Calculated properties

Q: What does r2SCAN+rVV10 give for BaAu2P (I-4m2)?
A: The field gradient Vzz (Au) is 45.8 ×10²¹ V/m² and the field gradient's asymmetry (Au) is 0.66.